Computed values

When Cu2ZnSiSe3S (space group #8) is calculated with phonons at Γ and the response to a field (r²SCAN), the static permittivity, as AMSET was given it is 10.3 and the polar phonon's effective energy is 30 meV.
We ran r2SCAN on Ca2Mg2Cu6Zn9 (space group #166) and found that its density is 6.22 g/cm³, its energy above competing phases is 61 meV/atom, its cohesive energy is 2.49 eV/atom and its states at Fermi level is 0.33 per eV per atom.
When CuSbS2 (space group C2/c) is calculated with r2SCAN, the electronic permittivity by r2SCAN is 11.91.
We ran phonons alone in r²SCAN, at 300 K on Ti2SiC MAX phase (spin-orbit: if heavy) and found that its phonon-limited resistivity at 300 K in r2SCAN, with any correction for spin-orbit coupling is 17.61 μΩ cm and its mean free path of electrons at 300 K in r2SCAN, with any correction for spin-orbit coupling is 7.8 nm.